First-principles data

AlN (aluminum nitride), silicon–yttrium complex (Si_Al–Y_Al), charge -1 by r2SCAN meta-GGA (remark: such values missed their lab check, which had only other elements) -> initial-state Al 2p core-level shift ΔE_B with respect to the perfect crystal for the atom at 2.4 Å from the defect centre -0.73 eV, initial-state Al 2p core-level shift ΔE_B with respect to the perfect crystal for the atom at 2.7 Å from the defect centre -0.30 eV, initial-state Al 2p core-level shift ΔE_B with respect to the perfect crystal for the atom at 2.8 Å from the defect centre -0.45 eV, initial-state Al 2p core-level shift ΔE_B with respect to the perfect crystal for the atom at 3.4 Å from the defect centre -0.51 eV, initial-state Al 2p core-level binding-energy shift relative to the perfect crystal (single atom 3.5 Å from the defect center, lower value of the 2 inequivalent sites at that distance) -0.45 eV, Al 2p BE(defective) − BE(pristine), initial state only, single atom, higher-valued of 2 kinds of site at 3.5 Å from the defect centre -0.28 eV